Simulation summary

When N on O's site in amorphous InGaZnO4 of low density (5.24 g/cm³) (at an O site originally bonded to Ga at 1.86 Å, Ga at 1.90 Å, Zn at 2.03 Å, Zn at 2.27 Å) is calculated with DD-PBE0 (remark: a learned potential made the glass; not checked against measurements, and a related check on crystals missed; one site in one model; includes a lasting rearrangement of the glass), the (+1/-1) CTL below the CBM is 2.00 eV and the (+1/-1) CTL above the VBM is 1.73 eV.